{"compound": "HO–Si–O–Si(O)–OCH3 dimers at −1% strain", "method": "GGA-PBE", "E_strain + E_steric [eV per dimer]": 0.31, "IP [eV]": 4.32}
{"compound": "surface of H2N–Si–O–Si(NH)–F dimers (strain ε = −1%)", "method": "GGA-PBE", "E_strain + E_steric [eV per dimer]": 0.70, "IP [eV]": 4.66}
{"compound": "surface made up of HO–Si–Si(O)–Cl dimers", "method": "GGA-PBE", "E_strain + E_steric [eV per dimer]": 0.98}